Computed values

Within r2SCAN+rVV10, atomic H adsorbed on α-cristobalite SiO2(101) with 4.9 Si-CH3 per nm² (coverage 0.61 per nm², reacted: CH4 (with CH3 from the surface, unbound)) (remark: not checked against measurements; other products may be lower) is found to have an adsorption energy with surface reaction, referenced to the gas-phase molecule (exothermic negative) of -0.70 eV.
SiHMe3 adsorbed on Si(100)-(2×1), with one F on each dimer atom (coverage 0.85 per nm², reacted: split into SiC3H9F (with F from the surface, unbound) and H (on Si), 1 Si-H bond opened) was studied in rev-vdW-DF2//r2SCAN+rVV10 (remark: not checked against measurements; other products may be lower), where its adsorption energy with surface reaction, referenced to the gas-phase molecule (exothermic negative) equals -0.97 eV.